Computed values

Br in place of one Si atom 2.7 Å below the Si-terminated hexagonal MoSi2(10-11) surface
functional: BEEF-vdW on rescaled rev-vdW-DF2 geometries
remark: the same calculation in rev-vdW-DF2 missed its lab check on pure metals; metastable, as a structure with a displaced host atom lies lower
substitution energy (Br taken from gaseous HBr minus ½ H2, Si returned to solid Si): 3.96 eV
segregation energy (from the like site 4.5 Å deep, negative if this site is favored): -0.63 eV

Ni/Si-terminated NiSi(010) slab with P substituted for one of its top-layer Si atoms, c > a > b cell setting
functional: rev-vdW-DF2
remark: this method missed its lab check on pure metals; run without spin, though it may be magnetic
substitution energy (P taken from gaseous PH3 minus 3/2 H2, Si returned to solid Si): -0.72 eV
segregation energy (from the like site 5.0 Å deep, negative if this site is favored): -0.53 eV

substitutional I at a lattice site 4.5 Å below the stepped Rh(211) surface
functional: r2SCAN+rVV10 on rescaled rev-vdW-DF2 geometries
remark: the same calculation in rev-vdW-DF2 missed its lab check on pure metals; the slab may have a lower magnetic state
substitution energy (I taken from gaseous HI minus ½ H2, Rh returned to solid Rh): 2.61 eV

Mo(100) with one Mo atom 4.6 Å below the surface replaced by Al
functional: r2SCAN+rVV10 on rescaled rev-vdW-DF2 geometries
remark: the same calculation in rev-vdW-DF2 missed its lab check on pure metals
substitution energy (Al taken from solid Al, Mo returned to solid Mo): -0.16 eV